First-principles data

compound	space group	functional	mean separation ⟨d⟩ between magnesium and its 5 closest neighbors [Å]
Sr2CaMgZn2N4	Amm2	DFT-HSE06	2.534
MgSnO3	P2_1/m	DFT-r2SCAN	2.032